First-principles data

[LDA] InLuO8Ta2 (space group P2, No. 3), under biaxial strain of +3% in the (001) plane, other dimensions fixed: E_strain = 25.39 meV atom⁻¹, half-trace of the in-plane stress tensor (compression negative) = 10.78 GPa
[PET-MAD-S 1.6 (machine-learned potential)] HfNW (space group Cm, No. 8), strained +2.25% in shear between [100] and [001]: E_strain = 2.785 meV atom⁻¹, shearing stress (τ) = 3.044 GPa
[r²SCAN] rock-salt LiCl (space group Fm-3m), +2% biaxial strain in the (001) plane: E_strain = 2.136 meV atom⁻¹, half-trace of the in-plane stress tensor (compression negative) = 1.279 GPa
[GGA-PBE] CuGaPCl (space group R3m), +4.5% uniaxial strain along [0001]: E_strain = 10.45 meV atom⁻¹, stress along the uniaxial loading direction (positive for tension) = 3.635 GPa
[MACE-MPA-0+D3(BJ) (machine-learned potential)] Yb2SO (space group P4/mmm), +2% biaxial strain in the (001) plane: E_strain = 11.35 meV atom⁻¹, half-trace of the in-plane stress tensor (compression negative) = 4.911 GPa
[LDA] Ge2Si3Sn (space group P3m1, No. 156), uniaxial [1-100] strain of +0.75%: E_strain = 0.258 meV atom⁻¹, stress along the uniaxial loading direction (positive for tension) = 0.752 GPa
[CHGNet 0.3.0 (machine-learned potential)] ThRu2 (space group Fd-3m), +2% biaxial strain in the (001) plane: E_strain = -0.303 meV atom⁻¹, half-trace of the in-plane stress tensor (compression negative) = -0.015 GPa
[MACE-MPA-0+D3(BJ) (machine-learned potential)] Ba2CaTi3O9 (space group Cmmm), +1.2% shear strain between [001] and [100]: E_strain = 0.641 meV atom⁻¹, shearing stress (τ) = 1.384 GPa
[EAM (force field)] FeNi2Pt (space group Pmm2, No. 25), uniaxial [100] strain of -0.75%: E_strain = 0.202 meV atom⁻¹, stress along the uniaxial loading direction (positive for tension) = -0.676 GPa
[PET-OMAD-S+D3(BJ) (machine-learned potential)] 6H-carborundum (space group P6_3mc, No. 186), under biaxial strain of +4.5% in the (0001) plane, other dimensions fixed: E_strain = 69.74 meV atom⁻¹, half-trace of the in-plane stress tensor (compression negative) = 22.12 GPa
[PET-OMat-S (machine-learned potential)] GePd3Si2Ti3 (space group P-62m, No. 189), -2.4% biaxial strain parallel to (0001): E_strain = 11.21 meV atom⁻¹, half-trace of the in-plane stress tensor (compression negative) = -5.313 GPa
[PET-OMat-S (machine-learned potential)] Ba2AgAuBi2 (space group P-6m2), -1% uniaxial strain along [0001]: E_strain = 0.327 meV atom⁻¹, stress along the uniaxial loading direction (positive for tension) = -0.307 GPa